intermetallic La₄RhIr₂ (C2/m, monoclinic) by r²SCAN => electron occupation of the 5d subshell per iridium atom 8.0, centre of gravity of the occupied Ir 5d states with respect to the Fermi energy -2.70 eV